Computed values

Compound; Space group; Case; Theory; Remark; Result; observed
Ga7P6As; R3m; +4.5% shear strain between [0001] and [1-100]; DFT-PBE; -; "mean nearest-neighbour distance 2.380 Å; shortest P–neighbor distance in the first coordination shell 2.377 Å; longest P–neighbour distance in the first coordination sphere 2.402 Å"; -
trigonal Ge2Y2Te5; P-3m1; -; rVV10; -; frequency of the lowest Γ-point optical mode (negative values denote imaginary frequencies) -44.38 cm^-1; -
orthorhombic Mn2Er3Ge3; Cmcm; -; DFT-PBE; -; ΔHf -0.62 eV atom⁻¹; -
tetragonal WSeO6; P4mm; -; PET-OMAD-S (machine-learned potential); -; bulk elastic modulus 102 GPa; -
rhombohedral ScInO3; R-3c; -; MACE-MPA-0+D3(BJ) (machine-learned potential); -; "C44 62.72 GPa; νH 0.349; longitudinal acoustic velocity (polycrystalline average) 6.103 km/s; polycrystalline shear wave velocity 2.940 km/s; θD^el 424.4 K"; -
LaTi2SbO6; Cm; -; DFT-PBEsol; -; density of states within about 0.2 eV of the Fermi energy 0.128 states/eV per atom; -
Au2CuSn3; P-3m1; -; r2SCAN+SOC; doubtful: it includes the strain energy of another functional's geometry; ΔHf -0.11 eV atom⁻¹; -
Zn2PI; -; 2D form; DFT-PBEsol; doubtful; IP 4.43 eV; -
tetragonal PbZnO2; P4mm; +2% uniaxial strain along [100]; optB88-vdW; -; "elastic strain energy -0.343 meV/atom; uniaxial tensile stress (negative in compression) -0.185 GPa"; -
hexagonal MgPbSSe; P6_3mc; -; HSE06@PBE; -; calculated electronic band gap 1.90 eV; -
monoclinic NbTaHf6C8; C2/m; -1.5% biaxial strain in the (001) plane; DFT-PBEsol; -; cell volume per atom 11.7 Å3/atom; -
trigonal TaTiTe4; P-3m1; -4.5% uniaxial strain along [11-20], other dimensions held; DFT (LDA); -; "density of states within about 0.2 eV of the Fermi energy 0.605 states/eV per atom; elastic strain energy 21.24 meV/atom; uniaxial tensile stress (negative in compression) -6.160 GPa"; -
orthorhombic GeTi2O6; C222; -; DFT-PBE; -; "theoretical density 2.539 g/cm^3; mean nearest-neighbour distance 1.784 Å; cell parameter a 5.698 Å; b 9.759 Å; c-axis length 6.218 Å; mean distance d_avg of the 4 nearest atoms from the Ti site 1.816 Å"; -
trigonal Zn2MgS2Se; P3m1; -1.5% biaxial strain in the (0001) plane; DFT-PBE; -; "frequency of the lowest Γ-point optical mode (negative values denote imaginary frequencies) 53.80 cm^-1; mean electronic dielectric constant ε∞ 5.617; directionally averaged long-wavelength refractive index 2.370"; -
Mg3B2O6; Pnnm; -0.75% biaxial strain in the (010) plane; WC; -; calculated lowest direct bandgap 5.695 eV; -
hexagonal ZrN; P6_3/mmc; -3% biaxial strain in the (0001) plane; DFT (LDA); -; frequency of the lowest Γ-point optical mode (negative values denote imaginary frequencies) 199.3 cm^-1; -
ZrSSe; -; 2D form; DFT-PBEsol; -; average electron effective mass 0.39 m_e; -
cubic TiSrO3; -; +2.4% uniaxial strain along [110]; DFT-HSE06; -; calculated electronic band gap 3.21 eV; unstrained TiSrO3 (Pm-3m): band gap 3.2 eV (bulk)
trigonal BeZnSeTe; P3m1; -; DFT-PBE; without LO-TO splitting; ω_max(Γ) 490 cm^-1; -
L12 InAg3; -; -; DFT (LDA); without LO-TO splitting; ω_max(Γ) 176 cm^-1; -
HfTe2; P-3m1; +1.2% uniaxial strain along [0001]; PBE+D3(BJ); -; cell volume per atom 28.8 Å3/atom; -
tetragonal Al3Cu2Co; P4/mmm; -; DFT (LDA); -; net magnetic moment μ 0.00 Bohr magnetons per atom; -
rhombohedral AlGaAsSb; R3m; at 2 GPa; DFT-PBE; -; calculated electronic band gap 0.42 eV; -
orthorhombic PtRu5; Pmmn; -0.75% biaxial strain in the (001) plane; DFT-r2SCAN; -; "cell parameter a 2.704 Å; b 12.83 Å; c-axis length 4.737 Å; theoretical density 14.15 g/cm^3; mean nearest-neighbour distance 2.618 Å; shortest Ru–neighbor distance in the first coordination shell 2.579 Å"; -
monoclinic Ge3Si3N8; Pm; +1% uniaxial strain along [100], other dimensions held; HSE06@PBE; -; calculated electronic band gap 4.49 eV; -
trigonal AlGaP2; P3m1; -; GFN1-xTB (tight binding); without LO-TO splitting; ω_max(Γ) 370 cm^-1; -
tetragonal NaInO; P4/mmm; +1.2% biaxial strain in the (001) plane; DFT (LDA); -; cell volume per atom 16.2 Å3/atom; -
trigonal GaScS3; P3m1; at 1 GPa; GW (G0W0@PBEsol); -; calculated lowest direct bandgap 2.473 eV; -
orthorhombic VHfO4; Cmmm; -; DFT-PBEsol; -; "cell parameter a 6.527 Å; b 6.590 Å; c-axis length 3.080 Å; theoretical density 7.356 g/cm^3; mean nearest-neighbour distance 1.951 Å; shortest Hf–neighbor distance in the first coordination shell 2.049 Å"; -
orthorhombic TiZrSrBaO6; Pmmm; at 4 GPa; PET-OMat-S (machine-learned potential); -; cell volume per atom 13.4 Å3/atom; -
tetragonal Fe2B; I4/mcm; -; DFT-PBEsol; -; "theoretical density 7.865 g/cm^3; mean nearest-neighbour distance 2.115 Å; cell parameter a 4.988 Å; c-axis length 4.159 Å; mean distance d_avg of the 15 nearest atoms from the Fe site 2.454 Å"; density 7.3 g/cm³ (298 K), a = 5.109, c = 4.249 Å
Si5C; I-4m2; -1% uniaxial strain along [001]; Tersoff (force field); doubtful: it relaxed to a cell whose proportions differ from the given one's by over 8%; "elastic strain energy 0.584 meV/atom; uniaxial tensile stress (negative in compression) -1.150 GPa"; -